Calculated properties

HF in the presence of formic acid at 3000 Pa and 235 °C by B3LYP-D3(BJ) (remark: the pressure is the additive's, beside 1,000 Pa of HF) → helper's saddle energy on nitride -0.34 eV, helper's saddle energy on oxide 0.23 eV